Cu (Fm-3m, cubic), isolated [100] wire in vacuum, 0.75 nm in diameter,, 14 atoms per period / r²SCAN / average relaxation-induced bond strain with respect to the ideal as-cut geometry -2.0 % / maximum internuclear distance across the wire 6.2 angstrom
RhSi (Pnma), free-standing 0.62 nm diameter [001] nanowire, 14 atoms per repeat, as Rh7Si7 / r²SCAN / average relaxation-induced bond strain with respect to the ideal as-cut geometry -3.4 % / maximum internuclear distance across the wire 5.2 angstrom
Al (Fm-3m, cubic), isolated [100] wire in vacuum, 1.27 nm in diameter,, 32 atoms per period / r²SCAN / average relaxation-induced bond strain with respect to the ideal as-cut geometry -0.6 % / maximum internuclear distance across the wire 11.4 angstrom
PtAl (P2<sub>1</sub>3, cubic), isolated [100] wire in vacuum, 0.55 nm in diameter,, modeled as a periodic Al<sub>4</sub>Pt<sub>4</sub> cell of 8 atoms / r²SCAN (remark: partly reconstructed from the ideal cut) / average relaxation-induced bond strain with respect to the ideal as-cut geometry 4.1 % / maximum internuclear distance across the wire 3.7 angstrom
Mo<sub>2</sub>N (I4<sub>1</sub>/amd, tetragonal), isolated [100] wire in vacuum, 0.46 nm in diameter,, modeled as a periodic Mo<sub>4</sub>N<sub>2</sub> cell of 6 atoms / r²SCAN (remark: magnetic here, unlike the bulk, perhaps spuriously) / average relaxation-induced bond strain with respect to the ideal as-cut geometry -0.5 % / maximum internuclear distance across the wire 2.8 angstrom
MoSi<sub>2</sub> (I4/mmm, tetragonal), isolated [100] wire in vacuum, 1.26 nm in diameter,, modeled as a periodic Mo<sub>10</sub>Si<sub>20</sub> cell of 30 atoms / r²SCAN / average relaxation-induced bond strain with respect to the ideal as-cut geometry -1.3 % / maximum internuclear distance across the wire 11.7 angstrom
RuAl (Pm-3m, cubic), isolated [110] wire in vacuum, 0.57 nm in diameter,, modeled as a periodic Al<sub>4</sub>Ru<sub>4</sub> cell of 8 atoms / r²SCAN (remark: magnetic here, unlike the bulk, perhaps spuriously) / average relaxation-induced bond strain with respect to the ideal as-cut geometry -3.3 % / maximum internuclear distance across the wire 4.5 angstrom
NiAl (Pm-3m, cubic), isolated [110] wire in vacuum, 0.94 nm in diameter,, modeled as a periodic Al<sub>12</sub>Ni<sub>12</sub> cell of 24 atoms / r²SCAN / average relaxation-induced bond strain with respect to the ideal as-cut geometry -1.7 % / maximum internuclear distance across the wire 8.6 angstrom
WSi<sub>2</sub> (I4/mmm, tetragonal), isolated [100] wire in vacuum, 0.8 nm in diameter,, modeled as a periodic W<sub>4</sub>Si<sub>8</sub> cell of 12 atoms / r²SCAN / average relaxation-induced bond strain with respect to the ideal as-cut geometry -1.9 % / maximum internuclear distance across the wire 6.7 angstrom
IrAl (Pm-3m), free-standing 0.57 nm diameter [110] nanowire, 8 atoms per repeat, as Al4Ir4 / r²SCAN / average relaxation-induced bond strain with respect to the ideal as-cut geometry -2.0 % / maximum internuclear distance across the wire 4.2 angstrom
Au (Fm-3m), free-standing 1.52 nm diameter [110] nanowire, 30 atoms per repeat / r²SCAN / average relaxation-induced bond strain with respect to the ideal as-cut geometry -0.6 % / maximum internuclear distance across the wire 14.0 angstrom
Pt (Fm-3m, cubic), isolated [110] wire in vacuum, 1.95 nm in diameter,, 55 atoms per period / PBEsol / average relaxation-induced bond strain with respect to the ideal as-cut geometry -0.6 % / maximum internuclear distance across the wire 18.8 angstrom
TiN (Fm-3m, cubic), isolated [110] wire in vacuum, 0.57 nm in diameter,, modeled as a periodic Ti<sub>4</sub>N<sub>4</sub> cell of 8 atoms / r²SCAN (remark: magnetic here, unlike the bulk, perhaps spuriously) / average relaxation-induced bond strain with respect to the ideal as-cut geometry -4.1 % / maximum internuclear distance across the wire 4.6 angstrom
PtSi (Pnma, orthorhombic), isolated [100] wire in vacuum, 0.74 nm in diameter,, modeled as a periodic Pt<sub>8</sub>Si<sub>8</sub> cell of 16 atoms / r²SCAN (remark: partly reconstructed from the ideal cut) / average relaxation-induced bond strain with respect to the ideal as-cut geometry -0.7 % / maximum internuclear distance across the wire 5.8 angstrom
NbAs (I4<sub>1</sub>md, tetragonal), isolated [110] wire in vacuum, 0.8 nm in diameter,, modeled as a periodic Nb<sub>7</sub>As<sub>7</sub> cell of 14 atoms / r²SCAN (remark: partly reconstructed from the ideal cut) / average relaxation-induced bond strain with respect to the ideal as-cut geometry 3.3 % / maximum internuclear distance across the wire 7.3 angstrom
W (Im-3m, cubic), isolated [111] wire in vacuum, 0.61 nm in diameter,, 5 atoms per period / r²SCAN / average relaxation-induced bond strain with respect to the ideal as-cut geometry -4.6 % / maximum internuclear distance across the wire 4.7 angstrom
Co (P6<sub>3</sub>/mmc, hexagonal), isolated [10-10] wire in vacuum, 0.93 nm in diameter,, 28 atoms per period / PBEsol / average relaxation-induced bond strain with respect to the ideal as-cut geometry -1.6 % / maximum internuclear distance across the wire 8.5 angstrom
RuSi (Pm-3m, cubic), isolated [110] wire in vacuum, 0.78 nm in diameter,, modeled as a periodic Ru<sub>8</sub>Si<sub>8</sub> cell of 16 atoms / r²SCAN (remark: magnetic here, unlike the bulk, perhaps spuriously) / average relaxation-induced bond strain with respect to the ideal as-cut geometry -2.2 % / maximum internuclear distance across the wire 6.6 angstrom
TaP (I4<sub>1</sub>md, tetragonal), isolated [100] wire in vacuum, 0.6 nm in diameter,, modeled as a periodic Ta<sub>3</sub>P<sub>3</sub> cell of 6 atoms / r²SCAN / average relaxation-induced bond strain with respect to the ideal as-cut geometry -0.2 % / maximum internuclear distance across the wire 3.7 angstrom
WC (P-6m2, hexagonal), isolated [10-10] wire in vacuum, 1.19 nm in diameter,, modeled as a periodic W<sub>27</sub>C<sub>27</sub> cell of 54 atoms / r²SCAN (remark: magnetic here, unlike the bulk, perhaps spuriously) / average relaxation-induced bond strain with respect to the ideal as-cut geometry -2.1 % / maximum internuclear distance across the wire 11.3 angstrom
Os (P6<sub>3</sub>/mmc, hexagonal), isolated [0001] wire in vacuum, 0.64 nm in diameter,, 10 atoms per period / r²SCAN (remark: magnetic here, unlike the bulk, perhaps spuriously) / average relaxation-induced bond strain with respect to the ideal as-cut geometry -2.9 % / maximum internuclear distance across the wire 5.4 angstrom
NiSi<sub>2</sub> (Fm-3m, cubic), isolated [110] wire in vacuum, 1.66 nm in diameter,, modeled as a periodic Ni<sub>21</sub>Si<sub>42</sub> cell of 63 atoms / r²SCAN / average relaxation-induced bond strain with respect to the ideal as-cut geometry -1.0 % / maximum internuclear distance across the wire 15.4 angstrom
Mo<sub>3</sub>Al (Pm-3n, cubic), isolated [111] wire in vacuum, 0.42 nm in diameter,, modeled as a periodic Al<sub>2</sub>Mo<sub>6</sub> cell of 8 atoms / r²SCAN (remark: partly reconstructed from the ideal cut; magnetic here, unlike the bulk, perhaps spuriously) / average relaxation-induced bond strain with respect to the ideal as-cut geometry -3.9 % / maximum internuclear distance across the wire 3.4 angstrom
TaAs (I4<sub>1</sub>md, tetragonal), isolated [100] wire in vacuum, 1.64 nm in diameter,, modeled as a periodic Ta<sub>21</sub>As<sub>21</sub> cell of 42 atoms / r²SCAN (remark: partly reconstructed from the ideal cut; magnetic here, unlike the bulk, perhaps spuriously) / average relaxation-induced bond strain with respect to the ideal as-cut geometry 0.7 % / maximum internuclear distance across the wire 16.1 angstrom
Rh (Fm-3m, cubic), isolated [110] wire in vacuum, 0.44 nm in diameter,, 3 atoms per period / r²SCAN (remark: the relaxation wasn't fully converged; magnetic here, unlike the bulk, perhaps spuriously) / average relaxation-induced bond strain with respect to the ideal as-cut geometry -3.7 % / maximum internuclear distance across the wire 2.4 angstrom
Ir (Fm-3m, cubic), isolated [110] wire in vacuum, 1.69 nm in diameter,, 43 atoms per period / r²SCAN / average relaxation-induced bond strain with respect to the ideal as-cut geometry -1.0 % / maximum internuclear distance across the wire 16.0 angstrom
CuAl2 (I4/mcm), free-standing 1.48 nm diameter [100] nanowire, 72 atoms per repeat, as Al48Cu24 / r²SCAN (remark: partly reconstructed from the ideal cut) / average relaxation-induced bond strain with respect to the ideal as-cut geometry -1.0 % / maximum internuclear distance across the wire 14.7 angstrom
Mo (Im-3m, cubic), isolated [111] wire in vacuum, 0.94 nm in diameter,, 12 atoms per period / r²SCAN (remark: magnetic here, unlike the bulk, perhaps spuriously) / average relaxation-induced bond strain with respect to the ideal as-cut geometry -2.7 % / maximum internuclear distance across the wire 7.4 angstrom
RhAl (Pm-3m, cubic), isolated [110] wire in vacuum, 1.52 nm in diameter,, modeled as a periodic Al<sub>29</sub>Rh<sub>29</sub> cell of 58 atoms / r²SCAN (remark: magnetic here, unlike the bulk, perhaps spuriously) / average relaxation-induced bond strain with respect to the ideal as-cut geometry -1.0 % / maximum internuclear distance across the wire 14.3 angstrom